With HSE06 on r²SCAN geometries, we obtain for an O atom (bonded to 1 In, 1 Ga and 2 Zn; 2.88 Å from the defect) at an O vacancy holding one H (charge -1; as H on metal; the missing O was bonded to 3 In and 1 Zn; nearest metals In at 2.1 Å, In at 2.1 Å, In at 2.4 Å, Zn at 2.4 Å and Zn at 3.0 Å) in amorphous InGaZnO<sub>4</sub> (remark: such values missed their lab check; a learned potential made the glass; it may ionize in a larger cell; metals trap two of the electrons, and in HSE06 such forms are almost never as stable as charge +1) a C_Q (e²qQ/h) of ¹⁷O of 3.78 MHz.

Calculations on an In atom (bonded to 5 O; to 6 O without the defect; 3.14 Å from the defect) at an O vacancy holding two H (charge 0; as two H on metals; the missing O was bonded to 3 Ga; nearest metals Ga at 1.9 Å, Ga at 1.9 Å, Ga at 2.1 Å, Ga at 3.1 Å and Ga at 3.6 Å) in amorphous indium-gallium oxide (1:5 In:Ga) with r2SCAN (remark: such values missed their lab check, which had only other elements; a learned potential made the glass) yield a QCC C_Q for In-115 of -279 MHz and an asymmetry parameter η of the electric field gradient tensor of 0.50.

With r2SCAN, we obtain for a C-on-La substitution in hexagonal lanthanum sesquioxide (total spin moment of 1 μB in the -4 charge state and 0 μB in the -5 charge state) (remark: the same atoms are lower as another defect; an unsure charge correction; this method missed its lab check) a (−5/−4) defect level above the top of the valence band of 3.63 eV and a (−5/−4) defect level below the bottom of the conduction band of 0.60 eV.

Calculations on an O atom (bonded to 3 In and 1 Ga; 3.53 Å from the defect) at interstitial H (charge +1; as a hydroxyl; nearest metals Ga at 2.4 Å, Zn at 2.7 Å, In at 2.7 Å, Ga at 2.8 Å and In at 3.2 Å) in amorphous InGaZnO_x (In/Ga/Zn molar ratio 3/2/1) with r2SCAN (remark: not checked against measurements; a learned potential made the glass; without the cell's charged background, about 0.2 eV higher per unit of positive charge; with the core hole its sign may differ) yield an O 1s binding energy shift without final-state effects, relative to the O average in the defect-free film of 0.36 eV and an initial-state contribution to the O 1s binding energy shift, referenced to the same atom with no defect present of 0.34 eV.

Calculations on an O atom (in C4CoO4; bonded to C; O-C 1.16 Å; one of 6 alike) of reacted Co2(CO)8 (split into 2 × C4CoO4 (on Cu)) on pristine Cu(111) (adsorbed at a surface density of 1.14 × 10¹⁴ per cm²) with r²SCAN ΔSCF on r²SCAN+rVV10 geometries (remark: not checked against measurements; other products may be lower) yield a ΔE<sub>B</sub>(O 1s) + Φ(adsorbate-free surface), relative to the average over 6 O bonded to C in gaseous Co<sub>2</sub>(CO)<sub>8</sub> of -3.38 eV, an initial-state part of the O 1s shift (relative to O bonded to C in gaseous Co2(CO)8, a mean over 6 such atoms, after adding the adsorbate-free surface's work function) of -0.67 eV and a final-state (screening) part of the O 1s shift (relative to O bonded to C in gaseous Co2(CO)8, a mean over 6 such atoms, after adding the adsorbate-free surface's work function) of -2.71 eV.

Calculations on Ti on Mo sites at the (211) twin boundary in C11b MoSi<sub>2</sub> (1 solute atom per 0.85 nm²) with r2SCAN (remark: not checked against measurements) yield an E<sub>seg</sub> at the most stable segregation site, relative to a substitutional site in bulk MoSi<sub>2</sub> (negative if bound) of -0.59 eV.

Calculations on the gas-phase dissociative electron attachment e⁻ + Si(OMe)3(dmp) → Si(OMe)2(dmp)⁻ (rearranged) + OCH3 (dmp: 3-dimethylaminopropyl) with B2GP-PLYP-D3(BJ)//ωB97X-D3(BJ) (remark: not checked against measurements) yield a thermodynamic energy threshold E<sub>thr</sub> at 0 K of 4.13 eV.

With r²SCAN with a full core hole, we obtain for an O atom (neighbours Ga at 2.03 Å (which has 6 O), In at 2.06 Å (6 O), In at 2.14 Å (6 O), In at 2.65 Å (6 O)) in amorphous indium-gallium oxide (2:1 In:Ga) (non-defective cell, melt-quench realization 3, spectrum broadened by 1 eV, photon energies calibrated using the experimental ZnO peak) (remark: such values missed their lab check; a learned potential made the glass) an O K-edge absorption onset at a cross section of 0.25 Mb of 531.47 eV, a centre of gravity of the oxygen K-edge X-ray absorption spectrum over 528–548 eV of 538.27 eV, an O K-edge XANES peak energy (peak 1 of 3) of 533.2 eV, an O K-edge absorption peak energy (2nd of 3 peaks) of 535.4 eV and an oxygen K-edge NEXAFS peak position (3rd peak out of 3) of 537.5 eV.

With RPBE, we obtain for titanium monoaluminide (TiAl) (P4/mmm, #123) (L10 phase, relaxed tension in the [100] direction) a true stress at 1% tensile strain of 1.17 GPa, a true stress at 2.5% tensile strain of 2.99 GPa, a true stress at 5% tensile strain of 5.99 GPa, a true stress at 7.5% tensile strain of 8.86 GPa, a true stress at 10% tensile strain of 11.5 GPa and a true stress at 12.5% tensile strain of 13.7 GPa.

With PBEsol on rescaled r²SCAN geometries, we obtain for the substitutional-interstitial Mg-O pair (Mg on the Mo site) in molybdenum (Mo) (Im-3m, #229) (108-site supercell, pair separation 2.20 Å, 4 common host neighbors, O coordinated by 5 Mo) (remark: not checked against measurements; the interaction reaches far, so further shells and periodic images may matter) a binding energy of the complex (positive if association is favoured) of 0.759 eV.

With HSE06 on r²SCAN+rVV10 geometries, we obtain for (Y, Mo):HfO<sub>2</sub>, antipolar orthorhombic Pbca, Y/(all cations) = 6.25%, Mo/(all cations) = 3.12% (σ = 0, single SQS configuration, Hf<sub>29</sub>Y<sub>2</sub>MoO<sub>64</sub>) (remark: not checked against measurements) a HOMO energy relative to the polar Pca2_1 phase, anion-aligned of -0.13 eV and an anion-aligned conduction band edge, with the polar Pca21 phase's conduction band edge as zero of -0.04 eV.

Calculations on (001)-oriented polar orthorhombic Hf<sub>0.5</sub>Zr<sub>0.5</sub>O<sub>2</sub> (space group Pca2_1) between short-circuited titanium-terminated TiN(111) electrodes (8 cation planes thick, ordered alloy, rock-salt TiN strained to fit the film, abrupt single-domain model, polarization counted from cubic fluorite, with Sc in place of all the outermost cations and 1/2 O removed for each outermost cation at its top interface, polarized away from the top interface) with TASK on r²SCAN+rVV10 geometries (remark: not checked against measurements; the film became distorted at an interface; the reference film became distorted at an interface) yield a top-interface n-type SBH change from its stoichiometric value of 1.07 eV.

With r²SCAN-D4//ωB97X-D3(BJ), we obtain for the reactant complex of the gas-phase protolysis Al(CH3CH(CH3)O)(CH3)2 + CH3SH → Al(CH3CH(CH3)O)(CH3S)(CH3) + CH4 (spin-zero state) (remark: not checked against measurements) a relative enthalpy at 298 K (vs. separated reactants) of -58.4 kJ/mol.

With r²SCAN molecular dynamics, we obtain for a recoiling N atom in Si2N2O (sinoite structure, axes c < b < a, bonded to 3 Si, 200-atom cell at 0 K, kicked about 3° off the line of one of its bonds, towards that neighbour, 3° from pointing at a bonded neighbour, 167° from the c axis, on a line that passes 0.1 Å from the Si atom 1.7 Å ahead, one trajectory after a recoil of 74 eV) a ΔE<sub>pot</sub> at 26.08 fs (relative to the pristine crystal) of 29.72 eV, a ΔE<sub>pot</sub> at 38.86 fs (relative to the pristine crystal) of 35.43 eV, a ΔE<sub>pot</sub> at 58.28 fs (relative to the pristine crystal) of 46.12 eV, a ΔE<sub>pot</sub> at 88.49 fs (relative to the pristine crystal) of 48.41 eV, a ΔE<sub>pot</sub> at 130.7 fs (relative to the pristine crystal) of 41.46 eV and a ΔE<sub>pot</sub> at 195.63 fs (relative to the pristine crystal) of 37.23 eV.

Calculations on CH<sub>3</sub>CH<sub>2</sub>OH(ads) → CH<sub>2</sub>CH<sub>2</sub>OH(ads) + H(ads) on Ru(0001) at an O precoverage of 9.8 nm⁻² (supercell area of 1.02 nm²) with optB88-vdW//rev-vdW-DF2 (remark: the same calculation in rev-vdW-DF2 missed its lab check on clean surfaces' barriers) yield an activation barrier relative to the adsorbed reactant of 1.07 eV, a reverse reaction barrier with respect to separately adsorbed products of 0.31 eV and a coverage-induced shift of the transition-state energy from its clean-surface value, both relative to the gas phase of -0.01 eV.

Calculations on an Ir interstitial defect in corundum (aluminum(III) oxide) (charge +2, spin 1/2, about Ci symmetry, nucleus: Al with 6 O at 1.81 to 1.99 Å, 3.75 Å from the atom with the most spin, mean of 2 alike) with PBEsol on HSE06 geometries yield a ²⁷Al quadrupolar coupling constant of -4.75 MHz and a Voronoi atomic spin population ρ of 0.005 electrons.

Calculations on a dangling bond of Ge3≡Ge• type near the Ge(001)/SiO<sub>2</sub> interface (1.1 Å into the Ge from interface 2, total charge +1, reaction: Ge-H + H in a bond of the channel → bare Ge + H2) with r²SCAN + transition-state theory with a kT/h prefactor (remark: one path at one site in one model; not checked against measurements) yield an order of magnitude, log10(k/s⁻¹), of the forward rate with zero-point vibrational energy correction at 125 °C of 1.9 and an order of magnitude, log10(k/s⁻¹), of the forward rate with zero-point vibrational energy correction at 400 °C of 6.6.

With r2SCAN, we obtain for a Sn-on-In substitution paired with a C-on-As substitution in CuAu-I ordered In<sub>0.5</sub>Ga<sub>0.5</sub>As (P-4m2, #115) (In and Ga in alternate (001) planes (the real alloy is mostly random), charge 0, Cs symmetry, local vibrational mode: the 3rd highest of 3, mainly a stretch of In-C) a harmonic isotopic shift Δν relative to ¹²C on ¹³C labeling of the defect's C atom of -18.9 cm^-1.

Calculations on AlClF<sub>2</sub>/D0_23-ZrAl<sub>3</sub>(110) (Al-terminated) with rev-vdW-DF2 (remark: this method missed its lab check on binding energies) yield a free energy of adsorption with harmonic vibrational contributions at 200 °C and 10 Pa of -1.01 eV, a free energy of adsorption with harmonic vibrational contributions at 300 °C and 10 Pa of -0.75 eV and a free energy of adsorption with harmonic vibrational contributions at 400 °C and 10 Pa of -0.49 eV.

Calculations on the aqueous oxidation of the Si-H bond of Si(SiH<sub>3</sub>)<sub>2</sub>(OH)-H (a cluster model of silicon) by H<sub>2</sub>O<sub>2</sub> with HF (stepwise oxidation mechanism, with 3 additional explicit waters, etchant as a preformed complex at 1 M) with DLPNO-CCSD(T)/CBS//B3LYP-D4 plus ωB97M-V/SMD solvation (remark: this method missed its lab check; the change with temperature is unreliable) yield a log10(k<sub>Eyring</sub>/s⁻¹) per bond at 80 °C with 1 mol/L pre-associated etchant of -5.4.

Calculations on gaseous SnMe3(NMe2) (name: (dimethylamido)trimethyltin) with binary-encounter-Bethe (BEB) theory on Hartree-Fock orbitals with an ωB97M-V threshold (remark: this method missed its lab check) yield a total electron ionization (EI) cross-section maximum of 20.8 Å².

Calculations on an O atom (bonded to 3 Al at 1.84 to 1.95 Å; 2.7 Å from the defect's centre; 3.2 Å into the amorphous Al2O3 from the interface at the Ga face (0001) of GaN) at an O vacancy (charge +2; 1.1 Å into the amorphous Al2O3 from the interface at the Ga face (0001) of GaN) in a stack of Al<sub>2</sub>O<sub>3</sub>/GaN(0001) interface with PBEsol ΔSCF on HSE06 geometries (remark: atoms' shifts narrowly missed their lab check; one small model of the interface; the glass has partly ordered; includes a wider rearrangement of the stack) yield a ΔE<sub>B</sub>(O 1s) relative to the same atom in the defect-free system of 0.68 eV, a ΔE<sub>B</sub>^initial(O 1s) vs. the same atom without the defect of 0.71 eV and a screening part of the defect-induced O 1s core-level shift (same atom, with vs. without the defect) of -0.03 eV.

With LAK on r²SCAN geometries, we obtain for a Zn atom (bonded to 4 O; 3.54 Å from the defect) at interstitial H (charge +1; as a hydroxyl; nearest metals Zn at 2.5 Å, In at 2.6 Å, In at 2.7 Å, In at 2.9 Å and In at 3.1 Å) in amorphous In-Zn oxide (In:Zn = 5:1) (remark: such values missed their lab check; a learned potential made the glass) a C_Q (e²qQ/h) of ⁶⁷Zn of 19.7 MHz.

With TASK, we obtain for interstitial O atom in the vicinity of the a-HfO<sub>2</sub>/a-InGa<sub>3</sub>Zn<sub>2</sub>O<sub>8</sub> interface (depth 1.0 Å in a-InGa<sub>3</sub>Zn<sub>2</sub>O<sub>8</sub> from interface 2, q = +2: 1 Hf, 1 In and 2 O neighbours, q = -2: 2 Hf and 1 In neighbours) (remark: one site in one model; one charge is only metastable; not converged with the cell's size; the same calculation in HSE06 missed its lab check) an ε(+2/+1) − E<sub>VBM</sub>, a-InGa<sub>3</sub>Zn<sub>2</sub>O<sub>8</sub> of -1.02 eV.